Relaxed structures from a DFT study of a regular Al-O bond near the interface of amorphous Al2O3 on monolayer MoS2

They can include metastable forms and reference structures, such as a clean host or a free molecule. Learned potentials proposed many of the starting structures, and made any amorphous part.

A reaction's end (Al60H10Mo16O94S32), relaxed in HSE06+D3(BJ):
212
Lattice="12.6898 0 0 0 10.9897 0 0 0 19.6064" pbc="T T T"
S 0.403 7.211 1.546
S 0.376 1.737 1.623
S 3.577 1.723 1.562
S 6.742 1.721 1.56
S 9.913 1.719 1.568
S 1.976 4.462 1.586
S 5.153 4.463 1.562
S 8.326 4.466 1.558
S 11.509 4.466 1.56
S 3.58 7.203 1.559
S 6.74 7.21 1.567
S 9.906 7.221 1.558
S 2.002 9.953 1.574
S 5.163 9.957 1.562
S 8.326 9.959 1.563
S 11.474 9.962 1.574
Mo 1.991 0.809 3.1
Mo 5.158 0.802 3.098
Mo 8.323 0.801 3.099
Mo 11.491 0.797 3.116
Mo 3.571 3.549 3.109
Mo 0.393 3.569 3.135
Mo 6.741 3.55 3.102
Mo 9.917 3.561 3.099
Mo 1.987 6.301 3.097
Mo 5.157 6.289 3.105
Mo 8.328 6.294 3.097
Mo 11.503 6.304 3.084
Mo 0.384 9.04 3.087
Mo 3.586 9.03 3.099
Mo 6.747 9.045 3.104
Mo 9.908 9.048 3.111
S 3.577 1.711 4.632
S 6.74 1.718 4.64
S 9.906 1.728 4.631
S 5.157 4.459 4.646
S 8.329 4.465 4.64
S 11.489 4.5 4.631
S 0.396 7.215 4.628
S 3.572 7.206 4.644
S 6.745 7.21 4.64
S 9.92 7.211 4.63
S 1.977 9.943 4.593
S 5.16 9.961 4.64
S 8.325 9.964 4.648
S 11.502 9.953 4.644
S 0.398 1.718 4.651
S 1.991 4.482 4.653
H 1.981 10.608 6.603
H 8.352 6.956 6.769
H 9.038 1.909 7.047
H 3.233 2.304 7.328
O 11.413 3.49 7.327
O 2.268 2.604 7.364
O 2.281 10.875 7.481
O 11.661 6.547 7.696
O 8.531 6.879 7.713
O 10.582 9.122 7.674
O 12.361 0.634 7.84
O 4.743 2.031 7.798
O 9.454 1.618 7.859
O 0.767 8.872 7.87
O 6.641 4.569 7.996
O 3.864 4.776 8.11
Al 12.028 4.861 8.132
O 1.091 5.322 8.068
Al 1.353 1.297 8.241
Al 11.242 2.009 8.15
Al 10.248 7.529 8.192
Al 12.02 9.859 8.238
Al 0.763 7.122 8.308
Al 5.268 3.6 8.414
O 2.733 7.549 8.368
O 4.564 9.892 8.441
Al 2.216 4.022 8.486
Al 2.517 9.353 8.496
Al 7.128 6.075 8.606
O 5.63 7.146 8.565
Al 5.176 0.605 8.711
Al 3.988 6.397 8.772
O 6.849 1.06 9.143
O 0.552 2.781 9.218
Al 8.567 1.395 9.405
Al 5.533 8.724 9.374
O 2.349 1.064 9.685
O 10.884 1.929 9.907
O 11.578 4.81 9.859
O 10.082 7.202 9.892
O 0.164 7.338 9.991
O 12.047 9.924 10.021
O 2.747 3.662 10.144
O 9.381 0.033 10.171
O 5.337 3.391 10.206
O 6.896 9.343 10.249
O 7.586 6.188 10.313
O 2.161 9.633 10.257
O 4.871 0.537 10.516
O 3.835 6.134 10.534
O 8.059 2.564 10.638
Al 1.647 2.366 10.665
Al 11.817 3.251 10.678
H 1.638 5.215 10.677
H 1.363 5.895 10.679
Al 11.223 0.298 10.812
Al 11.489 6.381 10.75
Al 6.248 1.907 10.869
O 4.652 8.573 10.889
Al 0.576 8.837 10.913
Al 3.143 0.117 10.956
Al 4.065 4.416 11.118
Al 8.244 10.097 11.085
Al 8.918 7.142 11.316
O 0.126 0.992 11.392
Al 3.449 7.528 11.628
Al 5.643 9.956 11.738
O 0.541 3.28 11.824
Al 6.849 5.592 11.786
O 9.178 8.829 11.84
O 7.077 0.183 11.984
O 10.593 3.51 12.033
Al 8.873 3.12 12.064
O 10.206 6.202 12.087
O 1.768 7.879 12.1
O 2.616 1.648 12.158
O 5.345 4.943 12.324
O 12.511 5.71 12.291
O 12.076 8.437 12.335
O 3.922 10.339 12.428
O 10.654 10.835 12.496
O 5.904 2.275 12.625
O 2.905 4.366 12.637
O 7.739 4.311 12.673
O 7.734 6.791 12.735
Al 0.765 1.554 12.921
Al 10.561 9.121 13.018
Al 1.012 4.443 13.1
Al 10.957 4.934 13.087
Al 0.464 7.165 13.131
O 8.847 1.802 13.199
O 6.226 9.035 13.173
O 4.028 7.133 13.313
Al 7.113 1.251 13.611
Al 3.213 2.712 13.62
Al 10.343 1.054 13.706
Al 6.11 3.806 13.692
O 1.415 0.035 13.783
Al 3.152 10.84 13.865
Al 3.413 5.588 13.998
O 12.018 1.555 14.089
O 1.487 2.864 14.134
Al 8.133 5.721 14.088
O 1.578 5.886 14.115
Al 4.923 8.416 14.144
O 12.197 4.347 14.315
O 9.658 4.792 14.304
O 4.358 3.872 14.484
O 9.482 8.658 14.454
O 3.746 1.299 14.658
O 12.103 7.155 14.667
Al 7.505 9.149 14.74
O 6.905 2.612 14.816
O 6.586 5.24 14.798
O 6.971 10.908 14.786
O 3.67 9.507 14.918
O 11.726 9.761 14.919
Al 0.274 10.956 15.102
O 9.795 0.437 15.208
Al 12.604 2.838 15.387
O 6.041 8.252 15.473
Al 0.063 5.645 15.663
O 8.495 6.566 15.693
Al 10.154 7.13 15.741
O 3.657 5.857 15.795
Al 9.929 4.349 16.026
Al 12.553 8.383 15.984
Al 10.051 9.801 16.009
O 10.818 2.821 16.229
Al 4.447 4.331 16.239
O 1.165 9.631 16.194
O 0.525 1.3 16.256
Al 4.104 1.439 16.403
O 11.024 5.674 16.395
O 8.265 9.627 16.408
O 0.695 4.12 16.476
Al 2.897 9.531 16.495
Al 7.091 0.025 16.623
Al 7.048 2.755 16.577
Al 7.122 5.508 16.572
O 0.984 7.004 16.601
Al 9.869 1.397 16.673
O 3.382 3.014 16.816
O 8.361 4.133 16.774
O 10.909 8.349 16.759
O 5.758 1.314 16.868
O 5.933 4.088 17.04
O 8.18 1.441 17.133
Al 2.657 6.615 17.087
O 3.03 0.202 17.197
Al 5.595 8.078 17.16
O 3.658 8.14 17.295
O 10.586 0 17.473
Al 1.996 3.828 17.605
O 6.348 6.653 17.643
Al 1.385 0.795 17.677
O 5.975 9.781 17.675
H 11.36 10.861 18.047
O 2.643 5.297 18.188
H 5.478 10.209 18.375
O 1.557 2.37 18.556
O 0.357 10.85 18.687
H 0.613 10.05 19.138
H 1.028 2.377 19.369

A reaction's end (Al60H10Mo16O94S32), relaxed in HSE06+D3(BJ):
212
Lattice="12.6898 0 0 0 10.9897 0 0 0 19.6064" pbc="T T T"
S 0.512 1.619 1.643
S 3.705 1.605 1.575
S 6.876 1.603 1.572
S 10.051 1.602 1.582
S 2.113 4.348 1.596
S 5.289 4.342 1.569
S 8.463 4.347 1.57
S 11.644 4.351 1.573
S 0.535 7.104 1.564
S 3.711 7.088 1.561
S 6.878 7.093 1.57
S 10.042 7.106 1.569
S 2.124 9.842 1.585
S 5.294 9.842 1.568
S 8.463 9.844 1.572
S 11.613 9.843 1.596
Mo 2.124 0.693 3.118
Mo 5.29 0.684 3.11
Mo 8.459 0.683 3.11
Mo 11.626 0.681 3.133
Mo 3.707 3.433 3.119
Mo 6.877 3.434 3.113
Mo 10.052 3.444 3.113
Mo 0.528 3.453 3.148
Mo 2.122 6.186 3.106
Mo 5.292 6.172 3.105
Mo 8.464 6.177 3.107
Mo 11.636 6.19 3.097
Mo 0.522 8.926 3.113
Mo 3.717 8.916 3.104
Mo 6.88 8.929 3.108
Mo 10.04 8.93 3.124
S 3.712 1.598 4.648
S 10.04 1.611 4.644
S 11.625 4.386 4.643
S 0.531 7.093 4.643
S 3.71 7.085 4.638
S 6.877 7.095 4.643
S 10.05 7.094 4.644
S 2.125 9.831 4.624
S 5.292 9.84 4.643
S 0.531 1.605 4.67
S 6.874 1.601 4.651
S 5.293 4.347 4.652
S 8.464 4.35 4.653
S 2.129 4.367 4.664
S 8.454 9.846 4.658
S 11.631 9.836 4.663
H 2.3 10.73 6.671
H 8.225 6.94 6.783
H 8.87 1.461 7.011
O 11.364 3.288 7.261
H 3.272 2.208 7.465
O 2.293 2.478 7.512
H 4.341 8.867 7.475
O 2.24 10.722 7.634
O 11.454 6.321 7.736
O 8.455 6.833 7.713
O 3.608 8.219 7.67
O 10.473 9.009 7.72
O 9.387 1.386 7.81
O 4.802 2.067 7.805
O 0.529 8.601 7.755
O 12.331 0.501 7.863
O 6.639 4.564 7.947
O 0.911 5.132 8.022
Al 11.128 1.817 8.052
O 3.811 4.888 8.054
O 5.445 9.987 8.054
Al 11.88 4.618 8.168
Al 10.121 7.416 8.22
Al 0.432 6.867 8.322
Al 2.145 9.03 8.289
Al 11.901 9.759 8.254
Al 1.306 1.205 8.404
Al 5.236 3.676 8.385
Al 2.214 4.032 8.451
Al 5.487 0.655 8.603
Al 3.94 6.588 8.637
O 5.697 7.127 8.639
Al 7.113 6.024 8.657
H 2.141 7.045 8.665
O 6.982 1.296 9.233
O 0.54 2.633 9.329
Al 5.753 8.788 9.279
Al 8.74 1.496 9.518
O 10.696 1.888 9.794
O 2.254 0.907 9.898
O 11.507 4.598 9.901
O 10.015 7.109 9.919
O 0.006 7.192 10.011
O 2.052 9.342 10.027
O 12.025 9.902 10.042
O 2.725 3.756 10.12
O 5.313 3.53 10.185
O 9.349 10.974 10.23
O 4.918 0.407 10.332
O 7.577 6.169 10.353
O 3.72 6.291 10.432
O 6.957 9.268 10.418
O 4.491 8.824 10.592
Al 3.278 10.639 10.597
Al 1.79 2.41 10.745
O 8.15 2.707 10.706
Al 11.846 2.98 10.738
Al 11.386 6.18 10.749
Al 6.348 2.126 10.823
Al 11.082 0.226 10.852
Al 0.443 8.698 10.898
Al 4.004 4.58 11.086
Al 8.271 10.088 11.234
Al 8.902 7.145 11.364
O 12.445 1.211 11.461
Al 3.366 7.693 11.504
Al 5.664 10.081 11.64
Al 6.804 5.668 11.823
O 0.589 3.324 11.854
O 9.236 8.803 11.918
O 7.093 0.255 12.001
O 1.68 7.903 12.049
O 10.622 3.421 12.134
O 10.123 6.078 12.087
Al 8.871 3.223 12.181
O 2.553 1.787 12.319
O 5.27 5.065 12.307
O 12.476 5.713 12.279
O 3.809 10.341 12.292
O 12.023 8.465 12.375
O 5.904 2.363 12.567
O 2.837 4.521 12.613
O 10.522 10.859 12.562
O 7.664 4.383 12.723
O 7.696 6.86 12.772
Al 0.665 1.697 12.935
Al 0.977 4.527 13.12
Al 10.924 4.9 13.132
Al 0.397 7.188 13.138
O 6.139 9.145 13.095
O 3.964 7.293 13.192
Al 10.57 9.173 13.162
O 8.775 1.887 13.285
Al 3.038 0.084 13.65
Al 7.049 1.323 13.609
O 1.283 0.139 13.725
Al 10.278 1.132 13.735
Al 3.117 2.856 13.676
Al 6.034 3.878 13.695
Al 3.366 5.75 13.928
O 11.942 1.64 14.142
Al 8.076 5.759 14.112
O 1.52 6.006 14.107
Al 4.805 8.602 14.054
O 1.409 3.006 14.222
O 9.587 4.79 14.329
O 12.141 4.432 14.376
O 4.296 3.988 14.462
O 9.388 8.71 14.524
O 3.695 1.407 14.623
O 11.988 7.193 14.676
Al 7.419 9.22 14.744
O 6.782 2.671 14.824
O 6.512 5.311 14.803
O 3.556 9.699 14.777
O 11.643 9.799 14.845
O 6.901 10.976 14.783
Al 0.175 0.047 15.067
O 9.75 0.494 15.247
Al 12.536 2.915 15.442
O 5.918 8.359 15.397
Al 12.635 5.71 15.721
O 3.607 5.995 15.724
O 8.429 6.601 15.714
Al 10.071 7.204 15.769
Al 12.473 8.452 15.956
Al 9.832 4.411 16.071
O 1.067 9.709 16.134
Al 9.934 9.864 16.055
Al 4.352 4.454 16.222
O 0.437 1.355 16.272
O 10.737 2.893 16.285
Al 4.028 1.528 16.361
O 10.919 5.745 16.443
Al 2.812 9.658 16.358
O 8.154 9.693 16.436
Al 6.992 0.103 16.624
Al 6.943 2.828 16.584
O 0.59 4.204 16.551
Al 7.023 5.578 16.575
O 0.89 7.08 16.599
Al 9.788 1.464 16.706
O 3.298 3.106 16.765
O 8.256 4.195 16.801
O 10.847 8.437 16.767
O 5.668 1.394 16.878
O 5.829 4.173 17.037
Al 2.587 6.723 17.016
O 2.958 0.286 17.145
O 8.09 1.511 17.131
Al 5.478 8.174 17.085
O 3.558 8.266 17.183
O 10.488 0.058 17.522
Al 1.945 3.908 17.607
O 6.233 6.759 17.593
O 5.861 9.866 17.638
Al 1.329 0.859 17.673
O 2.644 5.388 18.105
H 11.269 10.915 18.081
H 5.285 10.316 18.258
O 1.53 2.435 18.555
O 0.351 10.886 18.705
H 0.602 10.036 19.055
H 1.056 2.431 19.399
